Simulation summary

compound	symmetry	experiment	functional	density ρ [g cm⁻³]	signed distance to the hull of all other phases (positive above) [meV/atom]	E$_{coh}$ [eV/atom]
Lu$_2$CaO$_4$	Fd$\bar{3}$m	Lu2CaO4 (CaFe2O4 type, Pnma): density = 8.09 g/cm³ (single crystal, X-ray diffraction)	r²SCAN	7.20	36	6.80